First-principles data

HfNiRuZn in Pmmm
functional: r2SCAN
nearest-neighbour bond length d(Hf–Ru): 2.65 Å
nearest-neighbour bond length d(Ni–Zn): 2.65 Å